{"compound": "the reaction HI* → H* + I* on Mo(110) precovered with 10.7 O per nm²", "system": "1.12 nm² cell", "method": "harmonic transition-state theory on rev-vdW-DF2", "remark": "this method missed its lab check on clean surfaces' barriers; the layer has a lower arrangement that the search missed; the saddle is mainly another motion than the bond's breaking", "log10 of the forward rate constant in s⁻¹ (200 °C)": 10.2, "log10 of the forward rate constant in s⁻¹ (300 °C)": 10.7, "log10 of the forward rate constant in s⁻¹ (400 °C)": 11.0}
{"compound": "dimerized Ge(100) slab (2×1 reconstruction, one terminal H per dimer atom)", "system": "band of the rock of CH3 bonded to N (the 2nd highest in wavenumber of 3 such; one mode per cell) at the reacting site after the step Ge-H* + SiMe3(NMe2) → Ge-NMe2* + SiHMe3, lateral cell size 1.3 nm²", "method": "PBEsol", "remark": "not checked against measurements; the product may have lower forms", "infrared intensity (per cell, field normal to the surface) [km/mol]": 1.7}
{"compound": "amorphous SiO2 with 4.1 OH per nm²", "system": "etch step (*O)2Si(OH)2 + HCl(g) → (*O)SiCl(OH)2 + *OH (HCl breaking the Si-O back bond), at a site where one Si atom starts bonded to O at 1.60, O at 1.63, O at 1.64, O at 1.64 Å, 1.45 nm² cell", "method": "r2SCAN+rVV10", "remark": "one patch of a glass that a learned potential made; one site of one small amorphous model; the surface is metastable, as it has a lower form", "zero-point correction to the activation barrier (from the adsorbed state) [eV]": 0.06, "zero-point correction to the transition-state energy (relative to the separated reactants) [eV]": 0.11, "zero-point correction to the adsorption energy before reaction [eV]": 0.05, "zero-point correction to the reaction energy (from the separated reactants to the product) [eV]": 0.10}
{"compound": "OH-terminated amorphous Al2O3 (7.2 OH nm⁻²)", "system": "Nb atom (bonded to 5 Cl, and to O of the surface) of intact adsorbed NbCl5, areal coverage of 0.90 per square nanometer", "method": "r2SCAN on r2SCAN+rVV10 geometries", "remark": "one small patch, and a learned potential made the glass; the surface is metastable, as it has a lower form; less sure, as electrons probably drifted into a level that the hole pulls down", "Bader charge of Nb (with the core hole, counting its charge) [e]": 2.20, "adsorbate's gain of Bader electrons with the core hole (which overstates the charge transfer)": 0.30}
{"compound": "aqueous process that converts HCl + Zn(OH)(OZn(OH)(H2O)2)(H2O)2 to ZnCl(OH)(H2O)2 + Zn(OH)2(H2O)2", "system": "non-ionized species at 1 mol·L⁻¹ in pure water, solvent not modeled explicitly", "method": "ωB97M-V/SMD//B3LYP-D4", "remark": "checked against only a few measurements", "Gibbs energy of reaction at 25 °C [kJ/mol]": -55.4, "electronic energy of reaction [kJ/mol]": -31.7}
{"compound": "gas-phase reaction Ru(acac)2(CO)2 → Ru(acac)(CO)2 + acac", "system": "acac: acetylacetonato", "method": "a collision-limit estimate on ωB97M-V//PBE0-D3(BJ)", "remark": "not checked against measurements", "log10 of an upper bound on the high-pressure rate constant in s⁻¹ (200 °C)": -12.4, "log10 of an upper bound on the high-pressure rate constant in s⁻¹ (300 °C)": -6.4, "log10 of an upper bound on the high-pressure rate constant in s⁻¹ (400 °C)": -2.2}
{"compound": "gas-phase dissociation Zr(OEt)3⁻ → Zr(OEt)2⁻ + OEt", "method": "ωB97M-V//ωB97X-D3(BJ)", "remark": "not checked against measurements; a structure keeps a stray imaginary mode", "dissociation energy at 0 K [eV]": 4.71}
{"compound": "gaseous OsOCl2⁻", "system": "doublet, anion of: dichlorooxoosmium", "method": "ωB97M-V//ωB97X-D3(BJ)", "electronic energy of the quartet relative to the doublet [eV]": 0.33}
{"compound": "monoclinic Ga2O3", "system": "complex formed by C at the O position and C at the O position (C_O–C_O), charge -1, spin 1/2, on the O site with 3 Ga at a mean 1.87 Å and the O site with 3 Ga at a mean 1.87 Å, about C2h symmetry, nucleus: O with 4 Ga at 1.86 to 2.25 Å, 2.8 Å from the atom with the most spin, mean of 4 alike", "method": "HSE06", "principal ¹⁷O hyperfine value (smallest in size) [MHz]": -0.97, "principal ¹⁷O hyperfine value (middle in size) [MHz]": 2.82, "principal ¹⁷O hyperfine value (largest in size) [MHz]": 3.18, "core-polarization part of the isotropic ¹⁷O hyperfine coupling [MHz]": 0.86}
{"compound": "silylation channel of the gas-phase Ga(C2H5)3 + Si2H6 reaction leading to Ga(C2H5)2(SiH3) + SiH3CH2CH3", "method": "ωB97X-D3(BJ)", "Ga-Si distance (new bond in the first product) [Å]": 2.41, "Ga-Si Mayer bond order (new bond in the first product)": 0.94, "Hirshfeld charge on the Ga in the first product [e]": 0.42, "Si-C distance (new bond in the second product) [Å]": 1.87, "Si-C Mayer bond order (new bond in the second product)": 1.06, "Hirshfeld charge on the Si in the second product [e]": 0.30}
{"compound": "gas-phase dissociation Te(tBu)2⁺ → Te(tBu)⁺ + tBu", "method": "ωB97M-V//ωB97X-D3(BJ)", "remark": "not checked against measurements", "dissociation energy at 0 K [eV]": 2.59}
{"compound": "amorphous phase of In-Ga-Zn-O with 1:3:6 cation stoichiometry", "system": "In atom (bonded to 5 O at 2.03 to 2.47 Å), non-defective cell, melt-quench realization 1", "method": "r2SCAN", "remark": "such values missed their lab check, which had only other elements; a learned potential made the glass", "quadrupole coupling C_Q of ¹¹⁵In [MHz]": 266, "field-gradient asymmetry η": 0.84}
{"compound": "AlMe2Cl adsorbed on hydroxylated bixbyite Y2O3(111), with 3.1 bridging OH per nm²", "system": "undissociated, 0.52 molecules/nm²", "method": "HSE06-D3//r2SCAN+rVV10", "remark": "not checked against measurements; counts from the monomer, though the vapour can be largely dimers", "adsorption energy (negative if bound) [eV]": -3.55}
{"compound": "gaseous Co(CH3N(CH3)CH2CHN(CH3)CH3)Cl2", "method": "ωB97M-V//ωB97X-D3(BJ)", "remark": "spin-contaminated", "ground-state spin multiplicity": 3}
{"compound": "surface-bound Si3H8 on silicon-terminated tetragonal MoSi2(112)", "method": "rev-vdW-DF2", "zero-point energy change on adsorption [eV]": 0.01, "net Bader charge on the adsorbate [e]": -0.06, "work function change on adsorption (one adsorbate per 1.24 nm²) [eV]": -0.05, "highest harmonic wavenumber of the adsorbate [cm-1]": 2147}
{"compound": "zinc-blende GaAs", "system": "complex formed by Si at the As position and Si at the Ga position (Si_As–Si_Ga), charge 0, C3v symmetry, local vibrational mode: the highest of 4, shared by the defect's Si and Si", "method": "r2SCAN", "isotope shift of the harmonic wavenumber (³⁰Si in place of ²⁸Si at both of the defect's Si) [cm-1]": -15.0}